Crystal & Space group & Theory & Remark & Result \\
\hline
Zn5S3Se2 & R3m & r2SCAN+D3(BJ) & - & theoretical band gap 2.0 eV \\
Li4SO3H4 & Pm & DFT (LDA) & doubtful: it includes the strain energy of another functional's geometry & energy of mixing from LiOH and LiSH in the Ama2 structure 33.81 meV/atom \\